Computed values

crystal  symmetry  system  method  remark  result
Tl2CuCdScTe4  Cm  -  HSE06  -  calculated band gap E_g 1.08 eV
CaY2O4  Fd-3m, no. 227  -  r²SCAN  -  net magnetic moment μ 0.00 Bohr magnetons per atom
CrO(OH)  Pmn21  -  derived from displacements and Berry phases for the dielectric response (r2SCAN+U)  -  mean polar phonon frequency 473 cm^-1
LiBiSe2  P-3m1, no. 164  -  HSE06  -  calculated smallest direct band-gap energy E_g,dir 1.63 eV
Ba2LaAs2I (01-11) surface  P-3m1, no. 164  -  r²SCAN  -  specific surface energy 0.49 J m⁻²
AlCrV2O8  C2/m  -  r2SCAN+U, with HSE06's ε∞  -  ω_max(Γ) with LO–TO splitting 1046 cm^-1; zero-frequency birefringence 0.37
Ag2GeTeSe2  Cmc2_1, no. 36  temperature: 600, bands: hse06, carriers: holes, doping: 19  perturbation theory (r2SCAN)  -  high-frequency dielectric constant used as input to AMSET 10.4
AgGaSiS4  I-4  (100) surface  r²SCAN  -  ionization potential 6.53 eV
HfTiN  Cmmm, no. 65  -  the Boltzmann equation for a metal (on r2SCAN's electron-phonon coupling, with PBEsol's spin-orbit correction)  -  conduction-electron mean free path at room temperature calculated with r2SCAN plus any correction for spin-orbit interaction 5.1 nm; ρ_ph(300 K) 31.92 μΩ-cm; electrical resistivity of a square nanowire 8 nm wide at room temperature (r2SCAN, with any SOC correction) 23.0 μΩ-cm; Drude momentum relaxation time of electrons at room temperature in r2SCAN, with any spin-orbit coupling correction included 11.1 fs; resistivity along the most resistive direction divided by that along the least resistive (r²SCAN, any spin-orbit correction included) 3.15; electrical resistivity due to phonon scattering at room temperature in the direction of highest conductivity (r²SCAN plus any spin-orbit coupling correction) 17.45 μΩ-cm
CoMn3N4 (100) surface  Pm-3m, no. 221  -  r²SCAN  -  specific surface energy 0.92 J m⁻²
BaLaScZrO6  Pc, no. 7  -  r2SCAN, of the electrons alone, at long wavelengths  -  Δn 0.022; index of refraction 2.137
NaAgIn2Se4  P2/m  -  r2SCAN+rVV10  -  net magnetic moment μ 0.00 Bohr magnetons per atom
W4B4Se11S  P-3m1, no. 164  -  MPB, on r2SCAN+rVV10 with the gap of HSE06  -  minimum pitch between two waveguides at 1550 nm 1016 nm
TlAuS2 (100) surface  I-42d, no. 122  -  r2SCAN+rVV10  -  specific surface energy 0.22 J m⁻²
HgIn6Te4 (011) surface  P-1, no. 2  -  r2SCAN+rVV10  -  specific surface energy 0.41 J m⁻²
Sc4NbP5  I4/mmm  (110) surface  r²SCAN  -  electron work function 4.04 eV
ErNiZnSi2 (131) surface  Cmmm, no. 65  spin-restricted  r²SCAN  -  electron work function 4.06 eV
ordered Bi2Se1.5S1.5  Pmc2_1, no. 26  -  r2SCAN+rVV10  -  bulk elastic modulus 36 GPa
CsSbAs  C2/m, no. 12  temperature: 300  r2SCAN+rVV10  -  phonon thermal conductivity along the c axis at room temperature from r2SCAN Boltzmann transport calculations 0.70 W/(m K)
(SF3)(BF4)  P2_12_12_1, no. 19  -  HSE06  -  calculated smallest direct band-gap energy E_g,dir 7.52 eV
Ba8Hf7TiO24  Pm-3m  -  r²SCAN  -  cell volume per atom 14.3 Å³ per atom
Li2Ge2TeSe2  R-3m  -  r2SCAN+rVV10  without LO-TO splitting  ω_max(Γ) 344 cm^-1
TaPdPt2  Pmmn  (102) surface  r²SCAN  -  specific surface energy 2.31 J m⁻²
Li3BC2  P-3m1, no. 164  -  vdW-DF-cx  -  ΔH_f -0.13 eV atom⁻¹